Calculated properties

monoclinic hafnium oxide (P2<sub>1</sub>/c, monoclinic), lanthanum dopant on a hafnium site paired with a carbon dopant on an oxygen site (LaHf–CO), O site, CN = 3 (Hf), d<sub>avg</sub> = 2.08 Å, M = 2 μB (q = +1), 1 μB (q = 0), metastable at q = 0 by HISS (remark: it has rearranged away from the named sites; one charge is never the lowest (negative U); such values missed their lab check) → relaxation energy in charge state +1, from the equilibrium geometry of charge state 0 1.36 eV, electron–phonon coupling strength (Huang–Rhys factor) in charge state +1, from the geometry of charge state 0 43, effective mode energy in charge state +1, one-dimensional +1/0 configuration coordinate 27 meV, relaxation energy in charge state 0, from the equilibrium geometry of charge state +1 1.16 eV, electron–phonon coupling strength (Huang–Rhys factor) in charge state 0, from the geometry of charge state +1 36, effective mode energy in charge state 0, one-dimensional +1/0 configuration coordinate 27 meV
(101)-oriented α-cristobalite SiO<sub>2</sub> with 4.9 × 10¹⁴ surface OCH<sub>3</sub> groups/cm², Ga atom (in C2H6Ga; bonded to 2 C, and to O of the surface) of reacted GaMe3 (split into C2H6Ga (on O) and C2H6 (with CH3 from the slab, with no bond to the surface)), adsorption density 0.61 nm⁻² by r²SCAN+rVV10 (remark: other products may be lower) → internuclear distance of the gallium-carbon bond 1.95 Å, d(Ga–O_surf) 1.84 Å, height h above the top non-H atom of the adsorbate-free slab 0.1 Å
non-crystalline Ga-Zn oxide of metal composition Ga:Zn = 1:2, Zn atom (bonded to 4 O; 2.41 Å from the defect) at interstitial H (charge +1; as a hydroxyl; nearest metals Zn at 2.3 Å, Zn at 2.4 Å, Ga at 2.6 Å, Zn at 2.7 Å and Zn at 3.1 Å) by r²SCAN (remark: such values missed their lab check; a learned potential made the glass; includes a lasting rearrangement of the glass) → nuclear quadrupole coupling constant C_Q of ⁶⁷Zn -19.1 MHz, η (EFG) 0.43
amorphous Ta2O5, reaction Ta-O + HCl → Ta-Cl + H-O of one molecule with one Ta-O bond, at one 1.89 Å bond picked for a low transition state, with the attacked Ta bonded to 5 O, and the leaving O to 2 Ta at an angle of 160° to the bond, before the molecule comes by r²SCAN+rVV10 (remark: a learned potential made the glass) → Bader charge on the attacked Ta atom 2.93 e, partial charge (Bader) on the leaving O -1.16 e
gas-phase dissociative electron attachment e⁻ + YCp2(SiH3) → YCp2 + SiH3⁻ by PBE0-D3(BJ)//ωB97X-D3(BJ) (remark: not checked against measurements) → thermochemical threshold E<sub>th</sub>(0 K) 1.46 eV
adsorbate-free β-Ga<sub>2</sub>O<sub>3</sub>(010), Hf atom (bonded to 4 Cl, and to 2 O of the surface) of intact adsorbed HfCl4, adsorption density 0.73 nm⁻² by HSE06 ΔSCF on r²SCAN+rVV10 geometries (remark: its lab check passed, but had no case like this; the surface is metastable, as it has a lower form; its calibration, in a metal, may not carry over; at best metastable, as a reacted form is lower; a bond of the surface opens; less sure for a transition metal in a compound) → binding energy E<sub>b</sub> of the hafnium 4f7/2 level with respect to the vacuum level of the surface without adsorbates (calibrated to one measured line) 23.11 eV
non-crystalline In-Ga oxide of metal composition In:Ga = 2:1, O atom (bonded to 2 In and 1 Ga; 2.45 Å from the defect) at an O vacancy holding one H (charge +1; as H on metal; the missing O was bonded to 2 In and 2 Ga; nearest metals Ga at 2.0 Å, In at 2.0 Å, In at 2.2 Å, Ga at 2.5 Å and Ga at 3.7 Å) by HSE06 on r²SCAN geometries (remark: such values missed their lab check; a learned potential made the glass) → NQCC C_Q for ¹⁷O 4.78 MHz
Mo (Im-3m), free-standing 4.91 nm thick (110) film, 22 atomic layers by PBEsol on rescaled r²SCAN geometries (remark: not checked against measurements) → formation energy per atom relative to the parent bulk crystal at 0 K 0.124 eV/atom, excess energy per unit nominal surface area at 0 K 3.15 J m-2